DFT results

With learned potential, on a structure that it relaxed and DFT didn't, we obtain for orthorhombic Ni3GaSi5 (101) in #44 a machine-learning force field (MLFF) adsorption energy ΔE_ads of H at a geometry relaxed only with the MLFF of -0.12 eV, a CO adsorption energy from a machine learning potential (structure relaxed with that potential, not DFT) of -0.10 eV and a H adsorption energy minus CO adsorption energy from a machine-learned potential (geometry optimised with that potential, not DFT) of -0.02 eV.
Calculations on hexagonal Ni6IrCu in #187 with r2SCAN yield a B0 of 227 GPa.
With r2SCAN, we obtain for BaCu2GeSe2S2 in C2 an enthalpy of formation of -0.9 eV per atom.
Calculations on CoGe2O6 in P42/mnm with r2SCAN yield a B0 of 258 GPa.